Simulation summary

1. Rb2LiScB2O6 (P-3m1): DFT-HSE06 theoretical electronic band gap 5.78 eV
2. rock-salt GeS (Fm-3m): DFT-HSE06 theoretical electronic band gap 0.08 eV [expt.: GeS (phase not stated): band gap = 1.65 eV (indirect, bulk)]
3. orthorhombic NiScP (Pnma, No. 62): DFT-HSE06 theoretical electronic band gap 0.00 eV
4. orthorhombic VCrO$_4$ (Cmmm, No. 65): DFT-HSE06 theoretical electronic band gap 0.00 eV [expt.: VCrO4 (phase II): band gap = 2.6 eV]
5. orthorhombic TaAlO$_4$ (Cmmm, No. 65): DFT-r2SCAN theoretical electronic band gap 2.41 eV
6. rhombohedral RbAs$_4$O$_6$Br (R3m, No. 160): DFT-HSE06 theoretical electronic band gap 4.33 eV
7. cubic AlPdTi$_6$ (Pm-3, No. 200): r²SCAN+rVV10 theoretical electronic band gap 0.00 eV
8. orthorhombic Hg$_2$Cs (Imma, No. 74): DFT-PBEsol theoretical electronic band gap 0.00 eV
9. rhombohedral NbNaN$_2$ (R-3m, No. 166), start: r²SCAN: GW (G0W0 from r²SCAN) theoretical electronic band gap 1.79 eV
10. Chevrel-phase Mo$_6$YSe$_8$: DFT-r2SCAN theoretical electronic band gap 0.00 eV [expt.: band gap = 0 eV (a metal, no gap)]
11. SrBi2O(BO3)2 (P63): DFT-r2SCAN theoretical electronic band gap 3.32 eV
12. hexagonal BeSe (P6$_3$/mmc, No. 194): DFT-HSE06 theoretical electronic band gap 1.07 eV [expt.: BeSe (F-43m): band gap = 4.2 eV]
13. hexagonal NiNdAs (P6$_3$/mmc, No. 194): DFT-r2SCAN (remark: 4f levels left out) theoretical electronic band gap 0.00 eV
14. cubic TlF (Fm-3m, No. 225): DFT-HSE06 theoretical electronic band gap 3.02 eV
15. tetragonal ordered LiBr$_{0.75}$Cl$_{0.25}$ (I-42m, No. 121): DFT-HSE06 theoretical electronic band gap 6.39 eV
16. monoclinic Ag$_2$Mo$_3$O$_{12}$Se (P2$_1$/c, No. 14): DFT-HSE06 theoretical electronic band gap 2.74 eV